DFT-HSE06 run on CuBSe2 in Pna21, orthorhombic, (010)-oriented surface, slab thickness = 11.0 Å finished: ionization energy = 5.8 eV
DFT (LDA) run on dilithium peroxide in Pnma, orthorhombic, (110)-oriented surface, slab thickness = 7.9 Å finished: ionization energy = 4.8 eV
DFT-PBEsol run on YMoN3 in P21/m, monoclinic, (010)-oriented surface, slab thickness = 3.6 Å finished: ionization energy = 4.4 eV
sX-LDA run on GaAl2N3 in P31m, trigonal, (10-10)-oriented surface, slab thickness = 9.4 Å finished: ionization energy = 6.6 eV
r²SCAN+D4 run on Cs2TeO2F4 in C2/m, monoclinic, (010)-oriented surface, slab thickness = 12.5 Å finished: ionization energy = 6.3 eV
DFT (LDA) run on hexagonal YH3O3, (0001)-oriented surface, slab thickness = 8.7 Å finished: ionization energy = 5.6 eV
PBEsol+D3(BJ) run on CdInSbS in R3m, rhombohedral, (11-20)-oriented surface, slab thickness = 4.4 Å finished: ionization energy = 5.3 eV
DFT (LDA) run on CdZn4Se2Te3 in R3m, (11-20) surface, 4.2 Å film finished: ionization energy = 5.7 eV
DFT-HSE06 run on matlockite-type BaFCl in P4/nmm, tetragonal, (100)-oriented surface, slab thickness = 4.4 Å finished: ionization energy = 8.1 eV
r²SCAN+rVV10 run on Mg2SnSiP4 in I-4, tetragonal, (100)-oriented surface, slab thickness = 11.6 Å finished: ionization energy = 5.2 eV
rev-vdW-DF2 run on WMoS2Te2, substitutional Se on the S site (next to 1 Mo and 2 W) in a sheet, substitution level 1/12 (remark: doubtful) finished: ionization energy = 4.6 eV
HISS run on NaCdSbS3 in C2/c, monoclinic, (110)-oriented surface, slab thickness = 8.5 Å finished: ionization energy = 5.4 eV
DFT-HSE06 run on Bi2Te2Se in P21/m, monoclinic, (010)-oriented surface, slab thickness = 4.3 Å finished: ionization energy = 5.6 eV
DFT-HSE06 run on alpha-cristobalite SiO2 in P41212, (101) surface, 4.1 Å film (remark: doubtful) finished: ionization energy = 9.5 eV; vs observed: SiO2 (amorphous): ionisation energy = 9.4 eV
TASK run on ScInS2 in R-3m, (11-20) surface, 3.7 Å film finished: ionization energy = 5.9 eV
r²SCAN+SOC run on In3B2PAs4 in Imm2, (100) surface, 3.8 Å film finished: ionization energy = 4.4 eV
DFT-HSE06 run on brookite TiO2 in Pbca, (010) surface, 13.8 Å film finished: ionization energy = 8.8 eV; vs observed: TiO2 (phase not stated): ionisation energy = 7.3 eV
HISS run on Mg2PbS3 in P-3m1, trigonal, (11-20)-oriented surface, slab thickness = 9.5 Å finished: ionization energy = 5.1 eV
DFT-r2SCAN run on ordered BeSe0.5Te0.5 in I-42d, tetragonal, (110)-oriented surface, slab thickness = 11.4 Å finished: ionization energy = 5.9 eV
DFT-PBEsol run on germanium oxide in C2/m, monoclinic, (100)-oriented surface, slab thickness = 13.7 Å finished: ionization energy = 8.4 eV
DFT-r2SCAN run on strontium trisulfide in Aea2, orthorhombic, (100)-oriented surface, slab thickness = 13.5 Å finished: ionization energy = 4.6 eV
DFT-r2SCAN run on BaV2F6 in P-31m, (11-20) surface, 8.3 Å film (remark: not the ground state) finished: ionization energy = 3.3 eV
r²SCAN+SOC run on In3NAsSb in Cm, monoclinic, (010)-oriented surface, slab thickness = 6.1 Å finished: ionization energy = 5.0 eV
DFT-r2SCAN run on VPt3S2Se6, two-dimensional (2D) nanosheet finished: ionization energy = 5.5 eV
DFT-r2SCAN run on CaMnCl6, two-dimensional (2D) nanosheet finished: ionization energy = 8.2 eV
DFT-r2SCAN run on CdAs2 in P21/c, (100) surface, 9.6 Å film finished: ionization energy = 4.4 eV
r²SCAN+D4 run on potassium hexafluoroarsenate(V) in C2/m, monoclinic, (010)-oriented surface, slab thickness = 11.5 Å finished: ionization energy = 9.9 eV
MS0 run on K2TiBr4I2 in C2/m, monoclinic, (001)-oriented surface, slab thickness = 6.2 Å finished: ionization energy = 6.3 eV
BEEF-vdW run on Sr2YTaO6 in P21/c, (010) surface, 11.7 Å film finished: ionization energy = 5.9 eV
MS2 run on Zr2TiS6, sheet finished: ionization energy = 6.6 eV
rVV10 run on HfMoSn3Se10 in Cm, sheet, 1 layer (remark: doubtful) finished: ionization energy = 5.6 eV
DFT-HSE06 run on Y4AlCl5 in C2/m, (010) surface, 7.5 Å film finished: ionization energy = 2.9 eV